Computed values

cation-codoped polar orthorhombic HfO₂ containing Y (3.12% of cation sites) and V (3.12% of cation sites) (fully relaxed, one Hf₃₀YVO₆₄ special quasirandom structure (SQS), single-domain, x_1 along the long axis and x_3 along P, with P referenced to fluorite) was studied in r²SCAN+rVV10 (remark: not checked against measurements), where its stiffness tensor element c11 equals 338 GPa, its stiffness tensor element c22 equals 392 GPa, its stiffness tensor element c33 equals 388 GPa, its stiffness tensor element c23 equals 125 GPa, its stiffness tensor element c13 equals 97 GPa and its stiffness tensor element c12 equals 126 GPa.
polar orthorhombic (Pca21) Hf₀.₅Zr₀.₅O₂ with C on 3.12% of the anion sites and compensating vacancies on 3.12% of the O sites (fully relaxed, one Hf₁₆Zr₁₆C₂O₆₀ special quasirandom structure (SQS), single-domain, x_1 along the long axis and x_3 along P, with P referenced to fluorite) was studied in r²SCAN+rVV10 (remark: not checked against measurements), where its stiffness tensor element c11 equals 373 GPa, its stiffness tensor element c22 equals 410 GPa, its stiffness tensor element c33 equals 408 GPa, its stiffness tensor element c23 equals 139 GPa, its stiffness tensor element c13 equals 119 GPa and its stiffness tensor element c12 equals 147 GPa.
polar orthorhombic (Pca21) HfO2 with Sn on 6.25% of the cation sites ((001) film at 0% biaxial strain, one quasi-random Hf30Sn2O64 cell, single domain, axis 1 the long one and 3 along the polarization as counted from fluorite) was studied in DFT (PBEsol) (remark: not checked against measurements), where its stiffness tensor element c11 equals 363 GPa, its stiffness tensor element c22 equals 393 GPa, its stiffness tensor element c33 equals 383 GPa, its stiffness tensor element c23 equals 127 GPa, its stiffness tensor element c13 equals 104 GPa and its stiffness tensor element c12 equals 142 GPa.
polar orthorhombic (Pca21) Hf0.25Zr0.75O2 with Y on 6.25% of the cation sites and compensating vacancies on 1.56% of the O sites (stress-free, one quasi-random Zr23Hf7Y2O63 cell, single domain, axis 1 the long one and 3 along the polarization as counted from fluorite) was studied in r²SCAN+rVV10 (remark: not checked against measurements), where its stiffness tensor element c11 equals 366 GPa, its stiffness tensor element c22 equals 378 GPa, its stiffness tensor element c33 equals 373 GPa, its stiffness tensor element c23 equals 125 GPa, its stiffness tensor element c13 equals 114 GPa and its stiffness tensor element c12 equals 147 GPa.